{"formula": "Si", "case": "Pt(Si)-Sb(Si) pair, charge 0, spin 1/2, about Cs symmetry, nucleus: Si with 3 Si at 2.33 to 2.35 Å and 1 Sb at 2.53 Å, 4.07 Å from the atom with the most spin", "xc": "DFT-HSE06", "remark": "the isotropic part lacks core polarization", "²⁹Si a_iso [MHz]": -15.0, "silicon-29 dipolar hyperfine coupling constant (A∥ − A_iso)/2 [MHz]": -4.09}
{"formula": "alpha-quartz SiO2", "sg": "P3221", "case": "Cd on Si's site, charge -1, spin 1/2, about C1 symmetry, nucleus: Si with 4 O at 1.60 to 1.66 Å, 1.66 Å from the atom with the most spin", "xc": "r2SCAN on HSE06 geometries", "remark": "the isotropic part lacks core polarization", "²⁹Si a_iso [MHz]": 37.4, "silicon-29 dipolar hyperfine coupling constant (A∥ − A_iso)/2 [MHz]": -0.88}
{"formula": "beta-Si3N4", "case": "Rh(Si), charge -1, spin 1, about C1 symmetry, nucleus: Si with 4 N at 1.68 to 1.77 Å, 2.85 Å from the atom with the most spin", "xc": "PBEsol on HSE06 geometries", "remark": "the isotropic part lacks core polarization", "²⁹Si a_iso [MHz]": 3.25, "silicon-29 dipolar hyperfine coupling constant (A∥ − A_iso)/2 [MHz]": -0.71}
{"formula": "4H-SiC", "case": "Sc(Si)-Ti(Si) pair, 4H polytype, charge 0, spin 1/2, on the quasi-cubic site of Si and the quasi-cubic site of Si, about C1 symmetry, nucleus: Si with 4 C at 1.86 to 1.88 Å, 1.86 Å from the atom with the most spin, mean of 2 alike", "xc": "r2SCAN on HSE06 geometries", "remark": "the isotropic part lacks core polarization", "²⁹Si a_iso [MHz]": 25.5, "silicon-29 dipolar hyperfine coupling constant (A∥ − A_iso)/2 [MHz]": 0.60}